With DFT (LDA), we obtain for MgY2SiN4 (I-42m) a m_h* (harmonic average over directions) of 1.499 mₑ.

Calculations on Al3Si2N3O4 (I-4m2, no. 119) with DFT-PBEsol yield a lowest zone-centre optic mode frequency (negative when imaginary) of -382.6 cm⁻¹.

With PET-MAD-S 1.6 (machine-learned potential), we obtain for kesterite Cu2ZnSnSe4 ((001) in-plane biaxial strain of -1%) an E_strain of 0.946 meV per atom and an average of the two in-plane principal stresses (tension taken as positive) of -0.657 GPa.

With HSE06+BSE, we obtain for Cs2BiOF5 (I4mm) (on the lattice of Cs2VOF5) an exciton binding energy (lowest direct state) of 2.984 eV.

With PET-MAD-S 1.6 (machine-learned potential), we obtain for NbV3Pd8 (C2/m, no. 12) (remark: without LO-TO splitting) a highest optical phonon frequency at Γ of 232 cm⁻¹.

With MACE-MPA-0 (machine-learned potential), we obtain for Al3Sb2As (Cm, no. 8) a formation energy of -0.24 eV/atom.

With mBEEF, we obtain for TiHfWC3 (Imm2) a DOS within ~0.2 eV of E_F of 0.283 states/eV per atom.

With DFT-r2SCAN, we obtain for GaBNSb (P3m1, no. 156) an a of 3.455 angstrom, a c of 5.832 angstrom, a density ρ of 5.956 g/cm^3, a ⟨d_NN⟩ of 1.861 angstrom, a shortest B nearest-neighbour distance of 1.564 angstrom and a maximum first-shell B–neighbour separation r_max of 1.564 angstrom.

Calculations on Rb2PbCl6 (Fm-3m, no. 225) with DFT-r2SCAN (remark: without LO-TO splitting) yield a highest optical phonon frequency at Γ of 278 cm⁻¹.

Calculations on Sr3ZnN2O (P4/mmm, no. 123) (same cell size and shape as Ba3ZnN2O) with DFT-HSE06 yield a calculated minimum vertical band gap of 1.439 eV.

With DFT (LDA), we obtain for Ba2TaSnO6 (P4/mmm, no. 123) (pressure: 4 GPa) a DOS within ~0.2 eV of E_F of 0.172 states/eV per atom.

Calculations on MgLuAu2Zn2 (P-3m1, no. 164) with DFT (LDA) yield a calculated energy band gap of 0.00 eV.